Calculations on the band of the antisymmetric Si-C stretch of CH3 bonded to Si (mixed with the rock of CH3 bonded to Si; one mode per cell) at the reacting site after the step O-H* + SiMe3(NMe2) → O-SiMe3* + HNMe2 on α-quartz SiO2(10-10) with 7.6 vicinal silanols per nm² (1.3 nm² cell) with r2SCAN+rVV10 (remark: the product may have lower forms; less sure, as it couples to atoms that were held) yield a relative contribution of the named vibration to the band of 40 %.